| crystal | symmetry | system | method | remark | result |
|---|---|---|---|---|---|
| O interstitial near the amorphous Al2O3/amorphous InGaZnO4 interface | - | 4.1 Å into the amorphous InGaZnO4 from interface 2, bonded to 1 Ga + 1 O + 1 Zn at charge 0, bonded to 1 Al + 2 In + 1 Zn at charge -2 | HISS | one site in one model; includes a wider rearrangement of the stack; not converged with the cell's size; its depth differs with its charge; the same calculation in HSE06 missed its lab check | transition level above valence band of amorphous InGaZnO4 (0/-2) 1.88 eV |
| InP (indium(III) phosphide) | - | magnesium on the indium site adjacent to oxygen on the phosphorus site, charge 0, atom: O with 1 Mg at 2.09 Å and 3 In at 2.33 Å, part of the defect | r2SCAN ΔSCF | such values missed their lab check; one k-point can split like atoms by about 0.3 eV | core-level O 1s binding-energy shift (relative to O on P's site at charge +1) -0.17 eV; initial-state part of the O 1s shift (relative to O on P's site at charge +1) -0.42 eV; final-state (screening) part of the O 1s shift (relative to O on P's site at charge +1) 0.25 eV |
| Ir (iridium) | Fm-3m | Cl adatom on the (111) surface, unreconstructed stepped (332) surface, 12.5 Å wide terraces, close-packed B steps with triangular microfacets, Cl adsorbed in fcc hollows at the terrace center every 8.1 Å parallel to the step, each bound to 3 terrace Ir | PBEsol | - | height above the unrelaxed terrace 1.81 Å; shortest Cl-Ir distance 2.45 Å |
| fifth transition state in the aqueous cleavage of the Ge-O bond of GeF3-OSi(OH)3 (a cluster model of a silicate of Ge) by HF with H3O⁺ | - | 3 further explicit waters, etchant at 1 mol/L, its parts already together, associative path; at this point: Ge-O breaks | ωB97M-V/SMD//B3LYP-D4 | - | Ge-O Wiberg bond order (bond to the leaving group) 0.06; intrinsic atomic orbital charge on the central Ge 1.91 e; intrinsic atomic orbital charge on the leaving O -0.89 e |
| Si3H8(ads) → SiH3SiH2SiH2(ads) + H(ads) on iPr-amd-precovered (1.3 nm⁻²) Ni/Si-terminated NiSi(111) | - | 1.54 nm² cell, iPr-amd: N,N'-diisopropylacetamidinate | harmonic transition-state theory on rev-vdW-DF2 | this method missed its lab check on clean surfaces' barriers; getting through the layer probably has a higher barrier | log10 of the backward rate constant in s⁻¹ (300 °C, per site at unit coverages) 3.1; log10 of the reaction probability per collision from the gas (300 °C, if the layer doesn't block it) -0.8 |
| monoclinic hafnia | P21/c | nitrogen on the oxygen site adjacent to yttrium on the hafnium site, lowest-energy configuration for each charge state | HSE06 | not checked against measurements | relaxation volume (charge +4, Fermi level at the valence band top) 17.5 Å³; relaxation volume (charge +4, Fermi level at the conduction band bottom) 17.8 Å³; slope of the formation energy with tensile biaxial strain in the (001) plane (charge +4, Fermi level at the valence band top) -180 meV/%; slope of the formation energy with tensile strain under uniaxial stress along [100] (charge +4, Fermi level at the valence band top) -43 meV/% |
| oxidation of the Ge–Si bond in the SiGe cluster model Ge(SiH3)2(OH)-SiH3 by H2O2 in aqueous solution | - | 3 extra explicit H2O, [etchant] = 1 M, multistep oxidation pathway | ωB97M-V/SMD//B3LYP-D4 | this method missed its lab check; in ωB97M-V/SMD it lies below a neighboring minimum, so is no barrier from that side | Gibbs energy of the first transition state relative to the separated reactants (Si-O forms and 2 H transfers, 25 °C) 79.6 kJ/mol; Gibbs energy of the second transition state relative to the separated reactants (H transfer, 25 °C) 76.3 kJ/mol |
| a-InGaZnO (In:Ga:Zn = 1:3:2) | - | O atom (neighbours Ga at 1.88 Å (which has 4 O), Ga at 1.96 Å (5 O), In at 2.20 Å (5 O), Zn at 2.37 Å (5 O)), melt-quench model no. 5, without defects, 1 eV smearing, energy calibration from the experimental ZnO peak position | r2SCAN with a full core hole | such values missed their lab check; a learned potential made the glass | onset of the O K-edge absorption (where the cross-section reaches 0.25 Mb) 532.20 eV; centroid of the O K-edge absorption (over 528 to 548 eV) 538.70 eV; peak energy of the O K-edge absorption (1st of 3 peaks) 533.8 eV; peak energy of the O K-edge absorption (2nd of 3 peaks) 536.4 eV; peak energy of the O K-edge absorption (3rd of 3 peaks) 540.9 eV |
| α-cristobalite SiO2(101) surface with 4.9 single silanol groups per nm² | - | band of the Si-O stretch of OH bonded to Hf and Si (one mode per cell) at the reacting site before the step O-HfCl3* + H2S → O-HfCl2(SH)* + HCl (earlier: HfCl4 binds at O-H and loses Cl as HCl), supercell cross-section 1.6 nm² | rev-vdW-DF2 | such values missed their lab check in r2SCAN+rVV10; less sure, as it couples to atoms that were held | harmonic wavenumber 800 cm-1 |
| polar Pca2₁ HfO2 with cation-site fractions of 6.25% Y and 6.25% V | - | zero external stress, one special quasi-random Hf28Y2V2O64 cell, domain-wall-free switching with interchange of the spacer and polar layers | r2SCAN | the same calculation in r2SCAN+rVV10 missed its lab check; another path to the same state is lower; real films switch at far lower fields | intrinsic coercive field from the path's steepest slope (forward) 9.0 MV/cm; intrinsic coercive field from the path's steepest slope (backward) 14.2 MV/cm |
| a-GaZnO (Ga:Zn = 1:1) | - | O atom (bonded to 2 Ga and 2 Zn; 3.00 Å from the defect) at an O vacancy (charge 0; the missing O was bonded to 2 Ga and 1 Zn; nearest metals Zn at 1.4 Å, Ga at 1.7 Å, Ga at 3.0 Å, Ga at 3.1 Å and Ga at 3.4 Å) | r2SCAN | such values missed their lab check; a learned potential made the glass | quadrupole coupling C_Q of ¹⁷O 2.74 MHz; field-gradient asymmetry η 0.29 |
| gas-phase abstraction Ir(ethylcyclopentadienyl)(CO)2 + NH2 → Ir(cyclo[C(CHCH3)CHCHCHCH])(CO)2 + NH3 | - | - | transition-state theory with Eckart tunneling on PW6B95-D3(BJ)//ωB97X-D3(BJ) | not checked against measurements | log10 of the rate constant in cm³ molecule⁻¹ s⁻¹ (100 °C, high-pressure limit) -14.8; log10 of the rate constant in cm³ molecule⁻¹ s⁻¹ (200 °C, high-pressure limit) -14.5; log10 of the rate constant in cm³ molecule⁻¹ s⁻¹ (300 °C, high-pressure limit) -14.3; log10 of the rate constant in cm³ molecule⁻¹ s⁻¹ (400 °C, high-pressure limit) -14.1 |